Computed values

* MnCo3 (P4/mmm): r²SCAN shear modulus 103 GPa, Young's modulus 259 GPa, Poisson ratio 0.25, density 8.30 g/cm³, hydrostatic bulk modulus 175 GPa, universal anisotropy index 1.1
* K₂PtF₆ (P-3m1, #164): r²SCAN shear modulus 16.4 GPa, Young's modulus 42.3 GPa, Poisson ratio 0.29, density 4.88 g/cm³, hydrostatic bulk modulus 33.1 GPa, universal anisotropy index 0.36
* BaRhIn (P2₁/c, #14): r²SCAN shear modulus 12.4 GPa, Young's modulus 33.1 GPa, Poisson ratio 0.33, density 6.67 g/cm³, hydrostatic bulk modulus 31.1 GPa, universal anisotropy index 1.4
* Sc₃RuAl₃Ge₂ (P-62m, #189): r²SCAN shear modulus 80.9 GPa, Young's modulus 195 GPa, Poisson ratio 0.21, density 4.90 g/cm³, hydrostatic bulk modulus 111 GPa, universal anisotropy index 0.18
* MgTi4Ir5 (P4/mmm): r²SCAN shear modulus 91.6 GPa, Young's modulus 239 GPa, Poisson ratio 0.31, density 13.1 g/cm³, hydrostatic bulk modulus 205 GPa, universal anisotropy index 0.31
* Ga₂Te₅ (Cmc2₁, #36): r²SCAN+rVV10 shear modulus 12.5 GPa, Young's modulus 31.2 GPa, Poisson ratio 0.24, density 5.70 g/cm³, hydrostatic bulk modulus 18.6 GPa, universal anisotropy index 1.1 [observed: Ga2Te5 (tetragonal, I4/m): density = 5.85 g/cm³]
* YScRu₄ (F-43m, #216): r²SCAN shear modulus 31.2 GPa, Young's modulus 88.5 GPa, Poisson ratio 0.42, density 8.80 g/cm³, hydrostatic bulk modulus 181 GPa, universal anisotropy index 2.8
* Cu₂MoTe₄ (I-42m, #121): r²SCAN+rVV10 shear modulus 17.9 GPa, Young's modulus 44.0 GPa, Poisson ratio 0.23, density 6.31 g/cm³, hydrostatic bulk modulus 25.1 GPa, universal anisotropy index 0.90
* BaPt₂P (I4₁/amd, #141): r²SCAN+rVV10 shear modulus 23.3 GPa, Young's modulus 64.6 GPa, Poisson ratio 0.39, density 8.97 g/cm³, hydrostatic bulk modulus 93.4 GPa, universal anisotropy index 4.5
* C₁₀H₄Cl₈N₂Zn (P4₂nm, #102): r²SCAN+rVV10 shear modulus 6.4 GPa, Young's modulus 16.7 GPa, Poisson ratio 0.30, density 2.09 g/cm³, hydrostatic bulk modulus 12.9 GPa, universal anisotropy index 3.1
* La₃NiPt₂Sn₃ (P-62m, #189): r²SCAN shear modulus 44.0 GPa, Young's modulus 114 GPa, Poisson ratio 0.30, density 9.64 g/cm³, hydrostatic bulk modulus 93.9 GPa, universal anisotropy index 0.10
* Sr₃ZnCoO₆ (C2/c, #15): r²SCAN+U shear modulus 57.8 GPa, Young's modulus 150 GPa, Poisson ratio 0.30, density 5.66 g/cm³, hydrostatic bulk modulus 126 GPa, universal anisotropy index 0.96
* BaMgSnSb₂ (Cmc2₁, #36): r²SCAN+rVV10 shear modulus 19.6 GPa, Young's modulus 49.2 GPa, Poisson ratio 0.26, density 5.30 g/cm³, hydrostatic bulk modulus 31.2 GPa, universal anisotropy index 0.91
* HfMoAl6 (P4/mmm): r²SCAN shear modulus 98.1 GPa, Young's modulus 236 GPa, Poisson ratio 0.20, density 5.73 g/cm³, hydrostatic bulk modulus 131 GPa, universal anisotropy index 0.69
* Pd3Ag2Au3 (Immm): r²SCAN shear modulus 44.6 GPa, Young's modulus 122 GPa, Poisson ratio 0.37, density 14.3 g/cm³, hydrostatic bulk modulus 151 GPa, universal anisotropy index 1.0
* Sm₂Ru₅Ga₉ (I4/mmm, #139): r²SCAN shear modulus 85.3 GPa, Young's modulus 215 GPa, Poisson ratio 0.26, density 9.30 g/cm³, hydrostatic bulk modulus 149 GPa, universal anisotropy index 0.12
* Ca2LaSbO6 (R-3): r²SCAN shear modulus 62.7 GPa, Young's modulus 162 GPa, Poisson ratio 0.29, density 5.01 g/cm³, hydrostatic bulk modulus 126 GPa, universal anisotropy index 0.41
* ScHfRuRh (P4mm, #99): r²SCAN shear modulus 78.8 GPa, Young's modulus 205 GPa, Poisson ratio 0.30, density 10.6 g/cm³, hydrostatic bulk modulus 173 GPa, universal anisotropy index 0.14
* antifluorite Mg2Sn (Fm-3m): r²SCAN shear modulus 36.5 GPa, Young's modulus 86.6 GPa, Poisson ratio 0.19, density 3.60 g/cm³, hydrostatic bulk modulus 46.1 GPa, universal anisotropy index 0.07 [observed: shear modulus = 34.2 GPa (Voigt average from measured stiffnesses), density = 3.53 g/cm³ (298 K), bulk modulus = 41 GPa]
* Ag₄AuGa₃ (I4/mmm, #139): r²SCAN shear modulus 13.7 GPa, Young's modulus 39.3 GPa, Poisson ratio 0.43, density 10.3 g/cm³, hydrostatic bulk modulus 94.2 GPa, universal anisotropy index 2.9
* SnSbTeSe₂ (P2₁/m, #11): r²SCAN+rVV10 shear modulus 9.7 GPa, Young's modulus 25.7 GPa, Poisson ratio 0.33, density 5.68 g/cm³, hydrostatic bulk modulus 23.0 GPa, universal anisotropy index 5.6
* Rh₃Zn₂Ga (Cmmm, #65): r²SCAN shear modulus 92.4 GPa, Young's modulus 241 GPa, Poisson ratio 0.30, density 10.6 g/cm³, hydrostatic bulk modulus 203 GPa, universal anisotropy index 0.25
* BaYNiS₃ (Cmcm, #63): r²SCAN shear modulus 28.8 GPa, Young's modulus 74.1 GPa, Poisson ratio 0.29, density 4.60 g/cm³, hydrostatic bulk modulus 57.5 GPa, universal anisotropy index 1.5
* Zr₃Se (I-4, #82): r²SCAN shear modulus 53.8 GPa, Young's modulus 140 GPa, Poisson ratio 0.30, density 7.05 g/cm³, hydrostatic bulk modulus 117 GPa, universal anisotropy index 0.14